With r2SCAN and r2SCAN+rVV10, we obtain for GaCdSbTe [R3m] a static ε$_{r}$ of 14.5. With r2SCAN+U, we obtain for TiNi$_{4}$GeO$_{8}$ [F-43m] a magnetic moment per atom of 0.00 μB/atom. Calculations on RbInSe$_{2}$O$_{6}$ [Pnma] with r2SCAN meta-GGA yield a distance to the convex hull of 0.0 meV/atom, a crystal binding energy relative to isolated atoms of 3.90 eV/atom and a crystallographic density D$_{x}$ of 4.40 g cm⁻³. Calculations on hole carriers in Cu$_{2}$BaF$_{8}$ [C2] with HSE06 + SOC (remark: The holes are so heavy that they may hop rather than move in bands, which the calculation assumes) yield a S (900 K, doping 1e+18 cm⁻³) of 807 μV/K, a S (900 K, doping 1e+19 cm⁻³) of 609 μV/K, a S (900 K, doping 1e+20 cm⁻³) of 410 μV/K and a S (900 K, doping 1e+21 cm⁻³) of 209 μV/K. Calculations on Ru$_{3}$La$_{2}$Ge$_{5}$ [Ibam] with r2SCAN + SOC (remark: The undoped crystal's own electrons and holes change the coefficient by 10 μV/K or more up to 10²¹ per cm³ at 300 K, up to 10²¹ at 600 K and up to 10²¹ at 900 K, and the second set's often at heavier doping and lower temperature too. Those values hang on the overlap, and on giving electrons and holes the same relaxation time. HSE06 gives these bands no gap) yield an intrinsic electrical conductivity in the c direction divided by the relaxation time at room temperature of 67 ×10¹⁸ per Ω m s, an intrinsic electrical conductivity in the c direction divided by the relaxation time at 600 K of 77 ×10¹⁸ per Ω m s and an intrinsic electrical conductivity in the c direction divided by the relaxation time at 900 K of 83 ×10¹⁸ per Ω m s. With r2SCAN+rVV10, we obtain for As$_{2}$Te$_{2}$S [P-1] (temperature: 300 K) a lattice contribution to the thermal conductivity of 0.97 W/m·K, an isotopically pure lattice thermal conductivity of 0.97 W/m·K, a phonon thermal conductivity for a grain size of 100 nm of 0.75 W/m·K, a phonon thermal diffusivity D$_{ph}$ of 0.73 mm²/s, a volumetric heat capacity at constant volume of 1.33 MJ/(m³ K) and a heat-capacity-weighted anharmonic phonon linewidth as a percentage of frequency of 2.0. Calculations on electrons in the conduction band of wurtzite indium(III) phosphide with PBEsol on HSE06 bands + SOC yield an energy of the highest-frequency phonon mode of 42 meV. Calculations on electrons in the conduction band of molybdenum ditelluride (MoTe$_{2}$) [P-6m2] with r2SCAN + SOC (remark: The undoped crystal's own electrons and holes change the coefficient by 10 μV/K or more up to 10¹⁹ per cm³ at 900 K, and the second set's often at heavier doping and lower temperature too. Those values hang on the gap, and on giving electrons and holes the same relaxation time. r2SCAN usually makes a gap too narrow. HSE06 gives these bands a gap of 1.17 eV) yield a maximum S²σ/τ at room temperature of 27 ×10¹⁰ W/(m K² s), a maximum S²σ/τ at 600 K of 55 ×10¹⁰ W/(m K² s) and a maximum S²σ/τ at 900 K of 72 ×10¹⁰ W/(m K² s).